LDA gives a (001) slab of ZnAg2Sc [Cmcm] (9.2 Å film) a density of states within about 0.2 eV of the Fermi level of 0.772 states/eV per atom.
r2SCAN predicts that a (001) slab of MoTi4C4 [I4/m] (4.3 Å film) has a density of states within about 0.2 eV of the Fermi level of 0.245 states/eV per atom.
r2SCAN+rVV10 predicts that the (100) surface of VCr7 [I4/mmm] (6.0 Å film) has a density of states within about 0.2 eV of the Fermi level of 1.069 states/eV per atom.
r2SCAN predicts that the (001) surface of Hf5Ru6Sn [Immm] (20.4 Å film) has a density of states within about 0.2 eV of the Fermi level of 0.343 states/eV per atom.
PBEsol predicts that Rh8W [I4/mmm] has a density of states within about 0.2 eV of the Fermi level of 0.975 states/eV per atom, a shear modulus (Hill average) of 171.7 GPa, a Young's modulus (Hill average) of 432.6 GPa, an elastic constant C11 of 551.8 GPa, an elastic constant C12 of 125.0 GPa and an elastic constant C13 of 220.0 GPa.
r2SCAN gives a (11-20) slab of MgB [R-3m] (6.2 Å film) (remark: doubtful) a density of states within about 0.2 eV of the Fermi level of 0.310 states/eV per atom.
PBEsol gives BiCaBa2O6 [R-3] a density of states within about 0.2 eV of the Fermi level of 0.868 states/eV per atom.
r2SCAN+SOC gives a (001) slab of Rh3V2 [Immm] (6.9 Å film) a density of states within about 0.2 eV of the Fermi level of 1.271 states/eV per atom.
HSE06 predicts that Mo3V4 [R-3m] has a density of states within about 0.2 eV of the Fermi level of 0.727 states/eV per atom.
r2SCAN gives a (110) slab of GaAgPtMg [F-43m] (11.1 Å film) a density of states within about 0.2 eV of the Fermi level of 0.316 states/eV per atom.
SOGGA predicts that a (110) slab of In3ZnSr4 [P4/mmm] (11.1 Å film) (remark: doubtful) has a density of states within about 0.2 eV of the Fermi level of 0.610 states/eV per atom.
r2SCAN gives a (100) slab of InAu2Ni [I4/mmm] (4.0 Å film) a density of states within about 0.2 eV of the Fermi level of 0.569 states/eV per atom.